Calculated properties

HSE06 gives Ca on Ga's site in Ga3AlP4 (space group P-43m) (an ordered alloy) (remark: not checked against measurements) a highest stable charge of 0.00 e and a lowest stable charge of -1 e.
r2SCAN+rVV10 with HSE06 band edges predicts that the Sc_Zn defect in ordered Mg0.5Zn0.5Se (space group P-4m2) (ordered alloy) (remark: a further charge may be stable; this method missed its lab check) has a highest stable charge of 1 e and a lowest stable charge of 0.00 e.
r2SCAN+rVV10 with HSE06 band edges predicts that interstitial W in Ge4Se3S (space group P-1) (an ordered alloy) (remark: a lower state may be missing; a charge may not be stable; a further charge may be stable) has a highest stable charge of 4 e and a lowest stable charge of -4 e.
DD-RSH-CAM gives the Sc_Zr defect in baddeleyite (ZrO2) (remark: a further charge may be stable; this method missed its lab check) a highest stable charge of 1 e and a lowest stable charge of -1 e.
DD-RSH-CAM predicts that the Mn_i defect in ordered AlSb0.75As0.25 (space group P-43m) (ordered alloy) (remark: a lower state may be missing; this method missed its lab check) has a highest stable charge of 2 e and a lowest stable charge of 0.00 e.
HSE06 predicts that the Sn_As defect in luzonite Ga0.75Al0.25As (ordered alloy) (remark: a charge may not be stable; not checked against measurements) has a highest stable charge of 1 e.
HSE06 predicts that Nb on Bi's site in rhombohedral Bi2Te3 (space group R-3m) (remark: a charge may not be stable; this method missed its lab check) has a highest stable charge of 2 e and a lowest stable charge of -1 e.
HSE06 predicts that interstitial C in Al2SbAs (space group P-4m2) (an ordered alloy) (remark: a lower state may be missing; this method missed its lab check) has a highest stable charge of 1 e and a lowest stable charge of -1 e.
HSE06 gives substitutional vanadium on the Mg site in rutile MgF2 (remark: this method missed its lab check) a highest stable charge of 2 e and a lowest stable charge of 0.00 e.
r2SCAN with HSE06 band edges predicts that the Ga_La defect in hexagonal La2O3 (remark: the carriers may be the host's own; a charge may not be stable; a further charge may be stable) has a highest stable charge of 2 e.
r2SCAN with HSE06 band edges gives the W_i defect in Si2CN4 (space group Aea2) (remark: a lower state may be missing; the carriers may be the host's own; a charge may not be stable; a further charge may be stable) a highest stable charge of 3 e and a lowest stable charge of -3 e.
r2SCAN with HSE06 band edges gives the Ag_Zn defect in ordered Mg0.5Zn0.5O (space group Pmc2_1) (ordered alloy) (remark: this method missed its lab check) a highest stable charge of 1 e and a lowest stable charge of -1 e.
HSE06 predicts that the Cd_Al defect in ordered In0.25Al0.75P (space group P-43m) (ordered alloy) (remark: not checked against measurements) has a highest stable charge of 1 e and a lowest stable charge of -1 e.
r2SCAN with HSE06 band edges predicts that the Si_i defect in ordered AlSb0.125As0.875 (space group F-43m) (ordered alloy) (remark: a lower state may be missing) has a highest stable charge of 2 e and a lowest stable charge of 0.00 e.
r2SCAN with HSE06 band edges predicts that Bi on Al's site in zinc-blende AlP has a highest stable charge of 2 e and a lowest stable charge of 0.00 e.
HSE06 gives the C_i defect in zircon-type ZrSiO4 (remark: a lower state may be missing; this method missed its lab check) a highest stable charge of 4 e and a lowest stable charge of -2 e.
DD-RSH-CAM gives the Gd_Y defect in rhombohedral YOF (space group R-3m) (remark: the carriers may be the host's own; a further charge may be stable) a highest stable charge of 0.00 e.
r2SCAN+rVV10 with HSE06 band edges gives Br on Se's site in rock-salt PbSe (space group Fm-3m) (remark: a further charge may be stable; this method missed its lab check) a highest stable charge of 1 e and a lowest stable charge of 0.00 e.
HSE06 gives the P_i defect in ordered Mg0.75Cd0.25Te (space group P-43m) (ordered alloy) (remark: a lower state may be missing; the guest may have taken a host atom's site; a charge may not be stable; this method missed its lab check) a highest stable charge of 3 e.
HSE06 predicts that Na on In's site in InAlP2 (space group P-4m2) (remark: a further charge may be stable) has a highest stable charge of 1 e and a lowest stable charge of -2 e.
DD-RSH-CAM predicts that the Gd_Zn defect in zinc-blende ZnSe (space group F-43m) (remark: this method missed its lab check) has a highest stable charge of 1 e and a lowest stable charge of 0.00 e.
r2SCAN with HSE06 band edges predicts that Na on Ga's site in Ga7AlAs8 (space group F-43m) (an ordered alloy, on the 24g site with 4 As neighbours at a mean 2.46 Å) (remark: a lower state may be missing; a further charge may be stable) has a highest stable charge of 0.00 e and a lowest stable charge of -2 e.
r2SCAN+rVV10 with HSE06 band edges predicts that the Co_i defect in stibnite Sb2S3 (space group Pnma) (remark: a lower state may be missing; a charge may not be stable; a further charge may be stable) has a highest stable charge of 3 e and a lowest stable charge of -5 e.
HSE06 predicts that interstitial Mg in GaAl3P4 (space group P-43m) (an ordered alloy) (remark: a further charge may be stable; a lower state may be missing; this method missed its lab check) has a highest stable charge of 2 e and a lowest stable charge of 0.00 e.